Simulation summary

hydrolytic transition state of the Zr-O bond of cluster Zr(OH)3-OZr(OH)3 (ZrO2 model) in water, 2 further explicit waters, in pure water, hydrolysis; at this point: Zr-O breaks by ωB97M-V/SMD//B3LYP-D4 → Wiberg index of the scissile Zr–O bond to the leaving group 0.03, partial charge on the central Zr from IAO population analysis 1.77 e, leaving-oxygen IAO charge -0.87 e
third intermediate in the aqueous cleavage of the Zr-O bond of Zr(OSiH3)2(OH)-OSiH3 (a cluster model of a silicate of Zr) by HF with H3O⁺, 3 further explicit waters, etchant at 1 mol/L, its parts already together, a path on which the metal first binds the new group; at this point: with the bond whole and a new group other than water on the metal by ωB97M-V/SMD//B3LYP-D4 → Wiberg index of the scissile Zr–O bond to the leaving group 0.34, partial charge on the central Zr from IAO population analysis 1.80 e, leaving-oxygen IAO charge -0.85 e, Wiberg bond index (WBI) for the new Zr-F bond 0.72